sodium hydrogen difluoride (Pnnm, #58) by LDA => calculated widest gap near the Fermi level 6.828 eV, calculated gap between filled and empty levels 6.828 eV
Ca3Mg4Y2 (10-11) (P-3m1, #164), 12.9 Å film by PBEsol => surface energy 0.8 J/m²
Au2In (100) (Cmc21, #36), 4.4 Å film by HSE06 (remark: doubtful: the cells may differ in a second way, such as a distortion that only some of them made, so their differences needn't come from the stated change) => density of states within about 0.2 eV of the Fermi level 0.287 states/eV per atom
Ni5AlSe2 (I4/mmm, #139), two-dimensional structure, 2 layers by PBEsol+DMFT => largest lasting moment of a d shell in the paramagnet 0.081 μB, largest instantaneous moment of a d shell 1.023 μB, mass enhancement of the quasiparticles 1.395
Mg9AgIn2 (P4/mmm, #123) by LDA => density of states within about 0.4 eV of the Fermi level 0.391 states/eV per atom
NaSnF2Cl (P21/m) by PBEsol => shear modulus (Hill average) 9.19 GPa, Young's modulus (Hill average) 24.60 GPa, Poisson's ratio (Hill average) 0.339, longitudinal speed of sound in a polycrystal 3.169 km/s, transverse speed of sound in a polycrystal 1.563 km/s
YMn2Ge2 (100) (I4/mmm, #139), 7.8 Å film by HSE06 (remark: doubtful: it includes the strain energy of another functional's geometry) => surface energy 1.5 J/m²
GaGeSe (C2/m, #12) by r2SCAN+D3(BJ) => volume 24 Å³ per atom
PdTeI (P42/mmc), Br substituting for Te, 1 in 8 by PET-OMat-S (machine-learned potential) => substitution energy 0.3 eV
SrCuSn2, (001) film, about 9 Å thick, with Pb for the outermost Sn by optPBE-vdW => calculated band gap 0.0 eV
K2CoV2O7 (P-421m) by DSH => calculated widest gap near the Fermi level 5.504 eV, calculated gap between filled and empty levels 5.504 eV, largest spin moment on one atom 2.707 μB
CsAlTe2 (100) (C2/c, #15), 11.1 Å film by HSE06 => surface energy 0.1 J/m²